DFT results

W3Mn20C6 (space group R-3m)
functional: r²SCAN
density: 9.15 g/cm³
energy above competing phases: 167 meV/atom
cohesive energy: 4.54 eV/atom
states at Fermi level: 0.61 per eV per atom

BaCa2RuO5 (space group Immm)
functional: r²SCAN
density: 5.29 g/cm³
energy above competing phases: 39 meV/atom
cohesive energy: 5.51 eV/atom
states at Fermi level: 0.10 per eV per atom

Si3As4 (space group P-43m)
functional: r2SCAN+rVV10
density: 4.27 g/cm³
energy above competing phases: 53 meV/atom
cohesive energy: 3.87 eV/atom

Ba2LuAgO4 (space group P4/mmm)
functional: r²SCAN
density: 6.61 g/cm³
energy above competing phases: 33 meV/atom
cohesive energy: 5.45 eV/atom

Sc2Ge3 (space group Immm)
functional: r²SCAN
density: 5.41 g/cm³
energy above competing phases: 52 meV/atom
cohesive energy: 4.59 eV/atom
states at Fermi level: 0.45 per eV per atom

KMg3Ga8 (space group P3m1)
functional: r²SCAN
density: 4.68 g/cm³
energy above competing phases: 159 meV/atom
cohesive energy: 2.42 eV/atom
states at Fermi level: 0.35 per eV per atom

beta-TeO3
functional: r²SCAN
density: 6.36 g/cm³
energy above competing phases: -58 meV/atom
cohesive energy: 3.63 eV/atom
expt.: density = 5.07 g/cm³

Cu2GaAlSe4 (space group I-4)
functional: r²SCAN
density: 5.17 g/cm³
energy above competing phases: 1 meV/atom
cohesive energy: 3.71 eV/atom

NaCaAs (space group P4/nmm)
functional: r2SCAN+rVV10
density: 2.58 g/cm³
energy above competing phases: 137 meV/atom
cohesive energy: 3.05 eV/atom

V15AuC8 (space group Cm)
functional: r²SCAN
density: 6.66 g/cm³
energy above competing phases: 130 meV/atom
cohesive energy: 6.03 eV/atom
states at Fermi level: 0.42 per eV per atom

SrNi2(PO4)2 (space group P-1)
functional: r2SCAN+U
density: 4.37 g/cm³
energy above competing phases: -6 meV/atom

Pb15CuS48 (space group Cm)
functional: r2SCAN+rVV10
density: 4.75 g/cm³
energy above competing phases: 91 meV/atom
cohesive energy: 3.33 eV/atom

Pb16CrTi15O48 (space group I4/mmm)
functional: r2SCANh
density: 8.35 g/cm³
energy above competing phases: 39 meV/atom

L10 TiGa
functional: r²SCAN
density: 6.33 g/cm³
cohesive energy: 4.29 eV/atom
states at Fermi level: 0.611 per eV per atom

BaAg2Zn3 (space group Cmcm)
functional: r²SCAN
density: 7.08 g/cm³
energy above competing phases: 34 meV/atom
cohesive energy: 2.23 eV/atom
states at Fermi level: 0.46 per eV per atom

Ti4SiN3 (space group P6_3/mmc)
functional: r2SCAN+rVV10
density: 5.01 g/cm³
energy above competing phases: 32 meV/atom
cohesive energy: 6.55 eV/atom
states at Fermi level: 0.44 per eV per atom